Simulation summary

CaLu2O4 [Pnma], Pm_Ca | HSE06 (remark: 4f levels left out) | transition level above valence band (+1/0): 4.91 eV | transition level below conduction band (+1/0): 0.43 eV | transition level above valence band (0/-1): 5.15 eV | transition level below conduction band (0/-1): 0.20 eV
AgAlGe2O6 [C2/c], Mg on Al's site | HSE06 (remark: further charges may be stable) | transition level above valence band (0/-1): 0.77 eV | transition level below conduction band (0/-1): 2.47 eV
SrCuTeF [P4/nmm], F vacancy | r²SCAN with HSE06 band edges | transition level above valence band (+1/0): 1.17 eV | transition level below conduction band (+1/0): 1.37 eV | transition level above valence band (0/-1): 2.36 eV | transition level below conduction band (0/-1): 0.18 eV
KNaNdO5Ta [P4/nmm], Mg_Nd | r²SCAN with HSE06 band edges (remark: further charges may be stable; 4f levels left out) | transition level above valence band (+1/-1): 1.04 eV | transition level below conduction band (+1/-1): 3.93 eV
PbSb2O6-type CaSb2O6 [P-31m], O vacancy | r²SCAN with HSE06 band edges | transition level above valence band (+2/+1): 2.33 eV | transition level below conduction band (+2/+1): 2.45 eV | transition level above valence band (+1/0): 2.51 eV | transition level below conduction band (+1/0): 2.27 eV | transition level above valence band (0/-1): 4.48 eV | transition level below conduction band (0/-1): 0.30 eV
anhydrous zinc sulfate [Pnma], Zn_i | r²SCAN with HSE06 band edges (remark: further charges may be stable; By its imaginary polar vibration the perfect crystal would distort at 0 K, and these numbers are for the undistorted form) | transition level above valence band (+2/0): 4.99 eV | transition level below conduction band (+2/0): 1.24 eV
hafnium dioxide [Pca21], Vac_Hf-H_i | r2SCAN (remark: the host may rearrange around v_Hf–H_i(0)) | transition level above valence band (0/-1): 0.83 eV
Ca2MgAs2 [Cmc21], As vacancy, site 4a at 0 0.18 0.75 | r²SCAN+rVV10 with HSE06 band edges | transition level above valence band (+2/+1): 0.30 eV | transition level below conduction band (+2/+1): 1.59 eV | transition level above valence band (+1/0): 1.67 eV | transition level below conduction band (+1/0): 0.23 eV | transition level above valence band (0/-1): 1.89 eV | transition level below conduction band (0/-1): 0.01 eV
Rh2O3(II)-type indium sesquioxide, vanadium dopant on an indium site | HSE06 (remark: further charges may be stable) | transition level above valence band (+2/+1): 1.50 eV | transition level below conduction band (+2/+1): 0.97 eV
O3-NaO2Rh, O_i | r²SCAN with HSE06 band edges (remark: further charges may be stable) | transition level above valence band (0/-1): 3.00 eV | transition level below conduction band (0/-1): 0.22 eV
rhombohedral samarium oxide fluoride, N_O | HSE06 (remark: further charges may be stable; 4f levels left out) | transition level above valence band (+3/+2): 1.38 eV | transition level below conduction band (+3/+2): 4.86 eV | transition level above valence band (+2/0): 2.13 eV | transition level below conduction band (+2/0): 4.11 eV | transition level above valence band (0/-1): 2.28 eV | transition level below conduction band (0/-1): 3.96 eV
Ag2ZnSiS4 [Pc], Si vacancy | r²SCAN with HSE06 band edges (remark: further charges may be stable) | transition level above valence band (+2/+1): 0.78 eV | transition level below conduction band (+2/+1): 2.17 eV | transition level above valence band (+1/0): 0.94 eV | transition level below conduction band (+1/0): 2.01 eV | transition level above valence band (0/-1): 1.41 eV | transition level below conduction band (0/-1): 1.55 eV
Na3As-type trilithium phosphide, vanadium dopant on a lithium site, site 4f at 1/3 2/3 0.58 | r²SCAN with HSE06 band edges | transition level above valence band (+2/+1): 0.39 eV | transition level below conduction band (+2/+1): 0.92 eV | transition level above valence band (+1/0): 1.30 eV | transition level below conduction band (+1/0): 0.01 eV
HgMg3Se4 [P-43m], Hg_Mg | DD-RSH-CAM | transition level above valence band (+2/0): 0.56 eV | transition level below conduction band (+2/0): 2.48 eV
WMoS4 [Amm2], S vacancy, site 4d at 0 0.12 0.33 | HSE06 | transition level above valence band (0/-1): 0.87 eV | transition level below conduction band (0/-1): 0.66 eV
ilmenite-type ZnSnO3 [R-3], O vacancy | HSE06 (remark: further charges may be stable) | transition level above valence band (+2/0): 2.57 eV | transition level below conduction band (+2/0): 0.78 eV